Calculated properties

According to HSE06, nickel orthovanadate (space group Cmce, no. 64) has a formation energy of -2.04 eV per atom.

According to PBEsol, a (1 0 0)-oriented surface of AgCuTl2Cl6 (space group I4/mmm, no. 139) (film thickness 6.9 Å) has a surface energy γ of 0.21 J/m^2.

At the LAK level, a (1 1 0)-oriented surface of ordered PbS0.5Se0.5 (space group I4_1/amd, no. 141) (film thickness 10.6 Å) shows an electron affinity (EA) of 4.12 eV.

According to MACE-MPA-0+D3(BJ) (machine-learned potential), 1T-calcium diiodide has a V/N of 40.2 Å³/atom.

According to HSE06, Cs3Ag2Cl3IBr (space group I-4m2, no. 119) has a formation energy of -1.41 eV per atom.

According to HSE06, a (0 1 0)-oriented surface of NiCu5Al4 (space group Cm, no. 8) (film thickness 6.1 Å) has a work function φ of 4.58 eV.

At the PET-OMat-S (machine-learned potential) level, Ta2Ti2Mo5 (space group Fmm2, no. 42) shows a B0 of 196 GPa.

At the r2SCAN level, a (0 0 1)-oriented surface of spinel manganese(IV) oxide (film thickness 4.0 Å) (remark: not the ground state) shows a magnetic moment of 1.00 μ_B/atom.

At the r2SCAN+SOC level, neutral antisite zinc on the gold sublattice (ZnAu) in Zr2AuZn (space group P4/mmm, no. 123) (32 atoms/cell) shows an electronic DOS in a window of about ±0.4 eV centered on the Fermi energy of 0.902 states/eV per atom.

According to AM05, Ba8Cu3Au3Zn2 (space group Fmm2, no. 42) (remark: doubtful: it includes the strain energy of another functional's geometry) has an energy of mixing ΔE_mix (reference states: Ba4Au3Zn and Ba4Cu3Zn, both in space group Pmm2) of -6.201 meV per atom.

According to HSE06, the (010) surface of Ag2TeS3 (space group Cc) (5.7 Å film) has a calculated electronic band gap of 2.57 eV.

At the HSE12s level, a (0 0 1)-oriented surface of Pt2Ni5Ga2 (space group C2/m, no. 12) (film thickness 11.0 Å) shows an electronic DOS in a window of about ±0.2 eV centered on the Fermi energy of 0.650 states/eV per atom.

According to HSE06, the (010) surface of Ir2S3 (space group Pbcn) (9.0 Å film) has an electron affinity (EA) of 5.17 eV.

According to r2SCAN+rVV10, the (100) surface of In3PAs2 (space group I-4m2) (8.5 Å film) has an electron affinity (EA) of 4.00 eV.

According to rVV10, calcium on the tantalum site (CaTa) in 2H-tantalum(IV) selenide (space group P6_3/mmc, no. 194) (1 in every 8 substituted) has an energy of substitution of 0.32 eV.

According to r2SCAN, Sn2Ge3SeTe4 (space group R3m) has a calculated minimum direct energy gap of 0.701 eV.